Task: estimate the GGA-PBEsol result for W3Ru3AlSi2 (P-62m).
Answer: density of states within about 0.4 eV of the Fermi energy 0.824 states/eV per atom

Task: estimate the r²SCAN result for NiPt3GeSi3 (Pm).
Answer: density of states within about 0.4 eV of the Fermi energy 0.259 states/eV per atom and mixing energy relative to Ni4GeSi3 and Pt4GeSi3 in the Pm structure -0.799 meV atom⁻¹

Task: estimate the GGA-PBEsol result for the neutral V(Tc) defect in Tc2ThSi2 (I4/mmm) (under +1.6% of biaxial strain in the (001) plane (on the ordered crystal's own axes), 25-atom cell).
Answer: density of states within about 0.4 eV of the Fermi energy 0.846 states/eV per atom

Task: estimate the GFN1-xTB (tight binding) result for the neutral Zr(Mo) defect in MoZrS4 (P-6m2) (24-atom cell) (remark: doubtful: it relaxed to a cell whose proportions differ from the given one's by over 8%).
Answer: density of states within about 0.4 eV of the Fermi energy 0.417 states/eV per atom

Task: estimate the r²SCAN result for NiPdSi2 (Pmc21).
Answer: density of states within about 0.4 eV of the Fermi energy 0.262 states/eV per atom

Task: estimate the PBE+D3(BJ) result for Pt3TeSe5 (Cm) (remark: doubtful).
Answer: density of states within about 0.4 eV of the Fermi energy 0.293 states/eV per atom

Q: What does rev-vdW-DF2 give for the Li(Ag) defect in Al2CuAg (P4mm) (12.5% Li)?
A: The density of states within about 0.4 eV of the Fermi energy is 0.338 states/eV per atom.

Q: What does r2SCAN+rVV10 give for the neutral H(i) defect in Ga4Ti2Y (I4/mmm) (28-atom cell)?
A: The density of states within about 0.4 eV of the Fermi energy is 0.631 states/eV per atom.

Task: estimate the GGA-PBEsol result for the neutral B(i) defect in palladium ditelluride (P-3m1) (27-atom cell).
Answer: density of states within about 0.4 eV of the Fermi energy 0.483 states/eV per atom

Q: What does r2SCAN+rVV10 give for N substituting for O (site 2 of 4) in CdSn5O6 (Pmm2) (16.7% N)?
A: The density of states within about 0.4 eV of the Fermi energy is 0.130 states/eV per atom.

Task: estimate the GGA-PBEsol result for the Sn(Al) defect in yttrium dialuminide (Fd-3m) (1 in 16).
Answer: density of states within about 0.4 eV of the Fermi energy 0.481 states/eV per atom

Q: What does TPSS give for Sn2Cu3Ag3 (Pm)?
A: The density of states within about 0.4 eV of the Fermi energy is 0.246 states/eV per atom.

Task: estimate the DFT-LDA result for the neutral V(Co) defect in NiCoSi4 (R-3m) (24-atom cell).
Answer: density of states within about 0.4 eV of the Fermi energy 0.255 states/eV per atom

Q: What does PBE+D3 give for C substituting for P (3-fold site) in InBP2 (R3m) (under -1% of biaxial strain in the (0001) plane (on the ordered crystal's own axes), 1 in 14)?
A: The density of states within about 0.4 eV of the Fermi energy is 0.178 states/eV per atom.

Q: What does r²SCAN give for a neutral Ta vacancy in TaVC2 (P4/mmm) (32-atom cell)?
A: The density of states within about 0.4 eV of the Fermi energy is 0.405 states/eV per atom.

Q: What does DFT-LDA give for Al6CuIrMo (Cm)?
A: The density of states within about 0.4 eV of the Fermi energy is 0.444 states/eV per atom.

Q: What does r²SCAN give for the Zn(Ni) defect (site 2 of 2) in Ni4MgS8 (R-3m) (1 in 8) (remark: doubtful)?
A: The density of states within about 0.4 eV of the Fermi energy is 0.322 states/eV per atom.

Q: What does DFT-LDA give for the Cl(S) defect in cuprous sulfide (I41/amd) (1 in 8)?
A: The density of states within about 0.4 eV of the Fermi energy is 0.134 states/eV per atom.

Task: estimate the GGA-PBEsol result for ZnBe (R-3m).
Answer: density of states within about 0.4 eV of the Fermi energy 0.185 states/eV per atom, isotropically averaged Drude plasma energy 5.458 eV, Drude ħω_p (ab-plane component) 5.399 eV, unscreened plasma frequency along c 5.572 eV, bulk resistivity × MFP, directional mean 15.57 10⁻¹⁶ Ω m² and ρλ perpendicular to the c-axis 15.66 10⁻¹⁶ Ω m²

Q: What does GGA-PBEsol give for the W(Nb) defect in NbHfCN (P3m1) (11.1% W)?
A: The density of states within about 0.4 eV of the Fermi energy is 0.216 states/eV per atom.

Task: estimate the GGA-PBEsol result for hexagonal rhodium monoboride.
Answer: density of states within about 0.4 eV of the Fermi energy 0.131 states/eV per atom

Task: estimate the GGA-PBE result for Ta substituting for W in alpha-WB (I41/amd) (25% Ta).
Answer: density of states within about 0.4 eV of the Fermi energy 0.291 states/eV per atom

Task: estimate the LDA (VWN) result for Hf3ScN (Cmcm) (remark: doubtful: the average over energy may be far from the value at the Fermi level itself, and can even change the other way).
Answer: density of states within about 0.4 eV of the Fermi energy 0.655 states/eV per atom

Q: What does GGA-PBEsol give for the Pt(Ir) defect in Sn2Ir (Fm-3m) (25% Pt) (remark: doubtful)?
A: The density of states within about 0.4 eV of the Fermi energy is 0.336 states/eV per atom.

Task: estimate the PW91 result for ZnSiBi2 (I-42d).
Answer: density of states within about 0.4 eV of the Fermi energy 0.090 states/eV per atom

Task: estimate the PBE+D3(BJ) result for the neutral V(Te) defect (next to 3 Ta) in ordered Ta0.5Nb0.5Te2 (P-6m2) (24-atom cell) (remark: doubtful).
Answer: density of states within about 0.4 eV of the Fermi energy 0.744 states/eV per atom

Task: estimate the GGA-PBE result for a nanosheet of Sn2NbSe6.
Answer: density of states within about 0.4 eV of the Fermi energy 0.316 states/eV per atom

Task: estimate the r²SCAN result for In3Te4 (Fd-3m).
Answer: density of states within about 0.4 eV of the Fermi energy 0.327 states/eV per atom

Q: What does DFT-LDA give for epsilon-ZrH2 (I4/mmm)?
A: The density of states within about 0.4 eV of the Fermi energy is 0.258 states/eV per atom.

Q: What does GGA-PBEsol give for the Sb(Si) defect (site 1 of 2) in MoSi2C3 (P3m1) (25% Sb)?
A: The density of states within about 0.4 eV of the Fermi energy is 0.432 states/eV per atom.

Q: What does PBE+D3(BJ) give for TaWS4 (P-6m2)?
A: The density of states within about 0.4 eV of the Fermi energy is 0.330 states/eV per atom.

Q: What does r²SCAN give for the neutral V(Hf) defect in ordered Hf0.2Ti0.8N (R-3m) (40-atom cell)?
A: The density of states within about 0.4 eV of the Fermi energy is 0.369 states/eV per atom.